3R-niobium(IV) selenide (space group No. 160), Cl-for-Se substitution (site 1 of 2), substitution level 1/32
functional: r2SCAN+D3(BJ)
remark: doubtful: the cells may differ in a second way, such as a distortion that only some of them made, so their differences needn't come from the stated change
density of electronic states g(E) within roughly 0.4 eV on either side of the Fermi level: 0.612 states/eV per atom

TiPtCu₂ (space group No. 11)
functional: DFT-HSE06
density of electronic states g(E) within roughly 0.4 eV on either side of the Fermi level: 0.385 states/eV per atom

HfNb₂VN₄ (space group No. 156), neutral Hf-on-Nb antisite defect (site 1 of 2), supercell of 32 atoms
functional: LAK
density of electronic states g(E) within roughly 0.4 eV on either side of the Fermi level: 0.307 states/eV per atom

TaMo3Se8 (space group Pmm2), Cl substituting for Se (site 3 of 4), 1 in 16
functional: r2SCAN-L
density of electronic states g(E) within roughly 0.4 eV on either side of the Fermi level: 0.408 states/eV per atom

Nb₄ZnSnC₂ (space group No. 187), neutral Zn-on-Sn antisite defect, supercell of 32 atoms
functional: DFT-HSE06
density of electronic states g(E) within roughly 0.4 eV on either side of the Fermi level: 0.358 states/eV per atom

Sr₂Zn₄GaSn₃ (space group No. 115), Sb-for-Sn substitution (4-fold site), substitution level 1/12
functional: DFT-r2SCAN
density of electronic states g(E) within roughly 0.4 eV on either side of the Fermi level: 0.228 states/eV per atom

Ca₂RuNiGe₂ (space group No. 115), neutral Ge-on-Ru antisite defect, supercell of 24 atoms
functional: BLYP
density of electronic states g(E) within roughly 0.4 eV on either side of the Fermi level: 0.587 states/eV per atom

L12 Mn3Pt (space group Pm-3m), Sn substituting for Pt, 12.5% Sn
functional: DFT-r2SCAN
density of electronic states g(E) within roughly 0.4 eV on either side of the Fermi level: 0.573 states/eV per atom
spin polarization P close to the Fermi level: -45.00 %
net spin magnetic moment per cell: 96.68 Bohr magnetons
maximum local spin moment: 4.007 Bohr magnetons

SrCa₂LaRu (space group No. 123), neutral La-on-Ru antisite defect, supercell of 30 atoms
functional: DFT-r2SCAN
density of electronic states g(E) within roughly 0.4 eV on either side of the Fermi level: 0.831 states/eV per atom

CoCu3Al5 (space group C2)
functional: TM
density of electronic states g(E) within roughly 0.4 eV on either side of the Fermi level: 0.480 states/eV per atom
spin polarization P close to the Fermi level: -26.00 %
maximum local spin moment: 1.441 Bohr magnetons

PdPtNi₂Ge₂ (space group No. 99), Ga-for-Ge substitution (next to 4 Ni, 1 Pd and 4 Pt), substitution level 1/8
functional: optB88-vdW
density of electronic states g(E) within roughly 0.4 eV on either side of the Fermi level: 0.225 states/eV per atom

Sr₂ZnHg₂Al (space group No. 187)
functional: DFT-PBEsol
density of electronic states g(E) within roughly 0.4 eV on either side of the Fermi level: 0.594 states/eV per atom

PtAlO₄ (space group No. 109)
functional: AM05
density of electronic states g(E) within roughly 0.4 eV on either side of the Fermi level: 0.448 states/eV per atom

AuAg₂ (space group No. 70), Cd-for-Ag substitution (next to 8 Ag and 4 Au), substitution level 1/16
functional: DFT (LDA)
density of electronic states g(E) within roughly 0.4 eV on either side of the Fermi level: 0.280 states/eV per atom

Sc5ZrRh6 (space group C2/m), Ag substituting for Rh (next to 6 Sc and 2 Zr), 1 in 18
functional: r2SCAN+SOC
density of electronic states g(E) within roughly 0.4 eV on either side of the Fermi level: 0.523 states/eV per atom

Ca₂ScPd₃As₄ (space group No. 115)
functional: optB86b-vdW
density of electronic states g(E) within roughly 0.4 eV on either side of the Fermi level: 0.386 states/eV per atom